{"compound": "wurtzite ZnO", "space_group": "P63mc", "system": "S on O's site, charge +1, spin 1/2, about C1 symmetry, nucleus: Zn with 3 O at 1.95 to 1.96 Å and 1 S at 2.27 Å, 2.27 Å from the atom with the most spin", "method": "DD-PBE0 on HSE06 geometries", "remark": "this charge is never the stable one; not fully relaxed; probably depends on the cell's size; sensitive to the k-mesh", "quadrupole coupling eQVzz/h of ⁶⁷Zn [MHz]": 15.1, "net spin on the atom (in its Voronoi cell) [electrons]": 0.005}
{"compound": "Ga-O bond breaking by F⁻(aq) in Ga2O3 modeled as a Ga(OH)2(H2O)-OGa(OH)2(H2O) cluster", "system": "plus 3 explicit H2O, etchant conc. 1 M, route beginning with attachment of the incoming group to the metal", "method": "LC-ωPBE-D3(BJ)/SMD//B3LYP-D4", "remark": "this method missed its lab check; includes the metal's uptake of water; the metal may hold too few waters; forms with a further bridge, which can be much lower, were left out", "Gibbs energy of the first transition state relative to the separated reactants (Ga-F forms, 25 °C) [kJ/mol]": 32.6}
{"compound": "hydroxylated α-quartz SiO2(10-10) with 7.6 vicinal Si–OH per nm²", "system": "band of the O-H stretch of OH bonded to Si (one mode per cell) at the reacting site after the step O-H* + HfCl4 → O-HfCl3* + HCl, 1.3 nm² surface cell", "method": "rev-vdW-DF2", "remark": "the product may have lower forms", "mean length of the stretching bonds [Å]": 0.974}
{"compound": "an extra La atom in amorphous Ta4N5", "system": "relaxed from the largest voids, mean over sites", "method": "r2SCAN meta-GGA", "remark": "not checked against measurements; a learned potential made the glass; an estimate, as the glass settled further at some sites", "solution energy (against bulk La) [eV]": -0.85}